First-principles data

[rev-vdW-DF2] Ir(cyclo[CCH2CH2CHCHCH2CH2CH])(acac) adsorbed on Ir(111), acac: acetylacetonate (remark: this method missed its lab check): formation energy ΔE_f with respect to solid iridium and gaseous CH₄, H₂O and H₂ = 11.19 eV
[rev-vdW-DF2] O* on Ru(0001) with 9.8 pre-adsorbed CO* per nm², 1.02 nm² cell (remark: this method missed its lab check on clean surfaces): formation energy w.r.t. H₂O(g) + H₂(g) = -0.13 eV, shift in adsorption energy vs. the clean surface (positive if weaker) = 0.50 eV
[rev-vdW-DF2] cyclo[C(CHCH)CHCHCHCH] adsorbed on Rh(111) (remark: this method missed its lab check): formation energy w.r.t. CH₄(g) + H₂(g) = 5.53 eV
[optB88-vdW//rev-vdW-DF2] SiCl adsorbed on Mo(110) (remark: the same calculation in rev-vdW-DF2 missed its lab check; some starts fell apart, so it may be short-lived): E_f [SiH₄(g)/HCl(g)/H₂(g) reference] = -2.38 eV
[DD-PBE0] N_O in amorphous In-Ga oxide (In:Ga = 1:2), at an O site originally bonded to Ga at 1.84 Å, Ga at 1.88 Å, In at 2.17 Å, Fermi level at the conduction band minimum, against ½N2 and ½O2 (remark: a learned potential made the glass; not checked against measurements, and a related check on crystals missed; one site in one model): energy required to form the defect in charge state -1 = 3.43 eV
[optB88-vdW//rev-vdW-DF2] SiH3SiH2SiH2 adsorbed on Si-terminated CoSi2(111) precovered with 6.3 CH2CHCH2 per nm², 1.12 nm² cell (remark: the same calculation in rev-vdW-DF2 missed its lab check on clean surfaces; the surface itself rearranges; the layer rearranges into a higher form than its reference, and a lower one may exist; an adsorbed state may be short-lived; the search may have missed a lower arrangement of the layer): formation energy w.r.t. SiH₄(g) + H₂(g) = 0.77 eV
[r2SCAN] interstitial H near the interface of HfO2 on In-terminated InP(001), 0.1 Å into the amorphous HfO2 from interface 2, the lower cation-terminated (001) face of InP against HfO2, bonded to 1 O at charge +1, bonded to 1 O at charge -1, Fermi level at the VBM of InP, against H2 molecules (remark: one site in one model; the H stays a proton, with its electrons on the stack's own atoms; not checked against measurements): formation energy of the 0 charge state = 0.31 eV
[HISS] interstitial F in a-InGaZnO₄ at a reduced density of 5.24 g/cm³, at a site where it rests at charge -1 as a fluoride ion, with F bonded to Zn at 1.94 Å, Ga at 2.02 Å, Fermi level at the conduction band minimum, against ½F2 (remark: a learned potential made the glass; not checked against measurements; one site in one model; includes a lasting rearrangement of the glass): energy required to form the defect in charge state -1 = -3.72 eV
[rev-vdW-DF2] CH₃CHCHC adsorbed on the Al/Ni-terminated NiAl(110) surface (remark: this method missed its lab check): formation energy w.r.t. CH₄(g) + H₂(g) = 4.32 eV
[r2SCAN+rVV10//rev-vdW-DF2] adsorbed N(CH₃)₂ on Si–Ti-terminated C54-TiSi₂(131) (lattice constants ordered a < b < c) (remark: the same calculation in rev-vdW-DF2 missed its lab check): E_f [CH₄(g)/NH₃(g)/H₂(g) reference] = 0.93 eV
[HSE06] a-InGaZnO (In:Ga:Zn = 2:3:1) with one O atom replaced by F, at an O site originally bonded to Ga at 1.91 Å, Zn at 1.95 Å, Zn at 1.98 Å, In at 2.20 Å, Fermi level at the conduction band minimum, against ½F2 and ½O2 (remark: a learned potential made the glass; not checked against measurements; one site in one model; a lower form of another sort isn't counted): energy required to form the defect in charge state +1 = 0.19 eV
[r2SCAN+rVV10//rev-vdW-DF2] CH3CC adsorbed on W(110) (remark: the same calculation in rev-vdW-DF2 missed its lab check): formation energy w.r.t. CH₄(g) + H₂(g) = 1.17 eV